Compound  Symmetry  System  Functional  Remark  Result
triclinic AgTiF6  P-1, No. 2  -  r2SCAN+U  -  bulk modulus 20 GPa
monoclinic SrCaYRuO6  P21, No. 4  temperature: 300  r2SCAN  without scattering by spins  lattice thermal conductivity in its best direction at 300 K by the Boltzmann equation in r2SCAN 2.98 W/(m K); mean lattice thermal conductivity with one isotope of each element at 300 K by the Boltzmann equation in r2SCAN 2.92 W/(m K); lattice thermal conductivity along a at 300 K by the Boltzmann equation in r2SCAN 2.88 W/(m K); lattice thermal conductivity along b at 300 K by the Boltzmann equation in r2SCAN 2.94 W/(m K); lattice thermal conductivity along c at 300 K by the Boltzmann equation in r2SCAN 2.82 W/(m K)
orthorhombic ZrGeTe4  Cmc21, No. 36  -  vdW-DF-cx  -  energy of formation -0.53 eV per atom
8H-ZnS  -  temperature: 300, grain: 20, mass of: S, mass: 79.0  Boltzmann equation in the hybrid HSE06, with S's mass set to 79  -  share of the lattice thermal conductivity that is tunnelling between modes at 300 K by the Boltzmann equation in HSE06, with one element's mass changed 2.19 %; share of the heat-carrying phonons' scattering that is by four-phonon collisions at 300 K by the Boltzmann equation in HSE06, with one element's mass changed 13.7 %; free path beyond which half of the heat is carried at 300 K by the Boltzmann equation in HSE06, with one element's mass changed 93.3 nm; lattice thermal conductivity along a at 300 K by the Boltzmann equation in HSE06, with one element's mass changed 20.93 W/(m K); lattice thermal conductivity along b at 300 K by the Boltzmann equation in HSE06, with one element's mass changed 20.93 W/(m K); lattice thermal conductivity along c at 300 K by the Boltzmann equation in HSE06, with one element's mass changed 15.88 W/(m K)
monoclinic Cu2ZnGeTeSe3  Cm, No. 8  -  Boltzmann equation in r2SCAN  -  share of the lattice thermal conductivity that is tunnelling between modes at 300 K by the Boltzmann equation in r2SCAN 1.67 %; mean width of the phonons, as a share of their frequency, in r2SCAN at 300 K 2.1 %
hexagonal Hf5CuPb3  P63/mcm, No. 193  (0001) face  r2SCAN  -  surface energy 1.44 J/m²
Ba4PdO6  R-3c  temperature: 300  Boltzmann equation in the hybrid HSE06  -  mean lattice thermal conductivity at 300 K by the Boltzmann equation in HSE06 2.68 W/(m K); lattice thermal conductivity in its worst direction at 300 K by the Boltzmann equation in HSE06 2.48 W/(m K); ratio of the best direction's lattice thermal conductivity to the worst's at 300 K by the Boltzmann equation in HSE06 1.24; mean width of the phonons, as a share of their frequency, at 300 K by the Boltzmann equation in HSE06 2.41 %; share of the lattice thermal conductivity that is tunnelling between modes at 300 K by the Boltzmann equation in HSE06 12.42 %
trigonal Cu2InAlO4  P-3m1, No. 164  -  HSE06  -  calculated least direct gap 3.38 eV
triclinic Sc4Ti3O12  P-1, No. 2  -  r2SCAN  -  shear modulus 84 GPa; Young's modulus 220 GPa
Ca3Ni4As4  Immm  -  r2SCAN, from the optical spectrum  -  plasma energy of the free electrons 2.98 eV
monoclinic Li4Co3Sb5O16  Cm, No. 8  -  r2SCAN+U+rVV10  -  energy of formation -1.67 eV per atom
CuCo4Se8  F-43m  -  r2SCAN  -  energy of formation -0.32 eV per atom